Computed values

| Compound | Space group | Method | Remark | Result |
|---|---|---|---|---|
| Eu2AsI | R-3m | r²SCAN | without scattering by electrons or spins | lattice thermal conductivity along the a axis at room temperature from the Boltzmann transport equation with r2SCAN 3.80 W/mK; phonon thermal conductivity along b at room temperature from r²SCAN Boltzmann transport calculations 3.80 W/mK; c-axis lattice thermal conductivity at room temperature from the Boltzmann transport equation with r2SCAN 1.94 W/mK; direction-averaged phonon thermal conductivity of the isotopically pure crystal at room temperature from the Boltzmann transport equation with r2SCAN 3.19 W/mK; largest eigenvalue of κ_lat (r2SCAN, phonon BTE, T = 300 K) 3.80 W/mK |
| LuOs2Si2 | I4/mmm | fully quasi-harmonic phonons in HSE06 (with r2SCAN's k-mesh correction) | - | α_V/3 (300 K, full QHA, HSE06) 6.3 ppm/°C |